First-principles data

We ran PBEsol on hexagonal CaPt₅ in P6/mmm, hexagonal ((112̄0) biaxial strain, ε = +1%) and found that its out-of-plane strain normal to (112̄0) is -0.837 %.
When monoclinic Au₅Cu₃Sn₈ in C2/m, monoclinic is calculated with MACE-MPA-0 (machine-learned potential), the VRH shear modulus G is 18.89 GPa, the Young's modulus (Voigt–Reuss–Hill average) is 52.16 GPa, the Hill-averaged Poisson ratio is 0.381, the polycrystalline longitudinal elastic wave velocity v_l is 3.137 km s⁻¹, the aggregate shear-wave velocity V_S is 1.377 km s⁻¹ and the Debye temperature from elastic constants is 164.8 K.
When BaCaGa4 in Pmmm is calculated with PBE, the calculated energy gap is 0.00 eV.
When rhombohedral YLuO₃ in R3̄c, rhombohedral is calculated with PBE (remark: doubtful: it includes the strain energy of another functional's geometry), the formation energy from the elements is -3.38 eV atom⁻¹.
We ran PBEsol on a sheet of NbSnSe4 and found that its work function φ is 5.38 eV.
We ran PBE on rhombohedral ScGaO₃ in R32, rhombohedral and found that its volume per atom is 11.1 A^3/atom.
We ran PET-OMAD-S (machine-learned potential) on cubic CsTlCl₃ in Fm3̄m, cubic and found that its volume per atom is 33.6 A^3/atom.
When trigonal HgCd₂STe₂ in P3m1, trigonal is calculated with PBEsol, the formation energy from the elements is -0.35 eV atom⁻¹.
We ran PET-OMat-S (machine-learned potential) on monoclinic Sn₃N₂P₂ in P2₁/m, monoclinic and found that its formation energy from the elements is 0.28 eV atom⁻¹.
We ran PBEsol on a 2D sheet of ordered AlSe₀.₅S₀.₅ (in-plane ε_xx = ε_yy = -1.5%) (remark: doubtful) and found that its IP is 6.09 eV.
When orthorhombic ordered TiTa₀.₅Nb₀.₅O₄ in Pnc2, orthorhombic is calculated with LDA, the total magnetic moment per atom is 0.00 μB/atom.
When tetragonal Ru₂Ni₃Si₁₀ in I4/mmm, tetragonal is calculated with PET-OMat-S (machine-learned potential), the VRH shear modulus G is 36.00 GPa, the Young's modulus (Voigt–Reuss–Hill average) is 100.4 GPa, the single-crystal elastic constant C11 is 197.6 GPa, the single-crystal elastic constant C12 is 126.1 GPa, the single-crystal elastic constant C13 is 146.4 GPa and the single-crystal elastic constant C33 is 197.2 GPa.
We ran PET-OMat-S (machine-learned potential) on rhombohedral CoNi₂Al in R3m, rhombohedral and found that its volume per atom is 11.5 A^3/atom.
When 3C-GeC (+1.2% [111] uniaxial strain) is calculated with GFN1-xTB (tight binding), the minimum optical phonon frequency ω_min at the Γ point (imaginary modes negative) is 582.5 1/cm.
When monoclinic HfZr₂TaSe₈ in P2/m, monoclinic (-3.6% axial strain along [001] at fixed cross-section) is calculated with PBE+D3(BJ), the calculated energy gap is 0.00 eV.
We ran LDA on PtNiGeSi in Pmn21 (+2.25% shear strain between [100] and [010]) and found that its D(E_F) is 0.313 states/eV per atom.